DFT results

When tetragonal Mg3AuZn2 (space group P4/mmm) is calculated with r2SCAN meta-GGA, the volume is 17.3 Å³/atom.
When orthorhombic Ta6Mo2W3Co (space group Immm) is calculated with HSE06 hybrid DFT, the volume is 16.3 Å³/atom.
When trigonal GaBP2 (space group P3m1) is calculated with PET-OMat-S+D3(BJ) (machine-learned potential), the volume is 15.5 Å³/atom.
We ran r2SCAN meta-GGA on rhombohedral iron(III) sulfide (space group R-3c) and found that its volume is 13.7 Å³/atom.
When orthorhombic ordered Zr2Al0.25In0.75 (space group Imm2) is calculated with DFT (PBEsol), the volume is 21.2 Å³/atom.
When cubic Ca2ScTaO6 (space group Fm-3m) is calculated with MACE-MPA-0 (machine-learned potential), the volume is 13.2 Å³/atom.
When Ti3VFe4 (space group P4/mmm) is calculated with MACE-MPA-0 (machine-learned potential), the volume is 12.7 Å³/atom.
When monoclinic Zn4Ga5Al2 (space group C2/m) is calculated with DFT (PBEsol), the volume is 16.6 Å³/atom.